Compound	Case	Method	Remark	Calculated Γ–Γ electronic gap with 77 membrane atoms per supercell [eV]
one HF molecule on free-standing monolayer 1H-MoS2 with a vacancy of one Mo and three of its S neighbours (cut from the upper face)	weakly bound on the upper side, at its physisorption minimum	HSE06-D3(BJ) on r²SCAN+rVV10 geometries	the defect has reconstructed, with an atom moved to another site; the molecule can also react with the sheet	1.43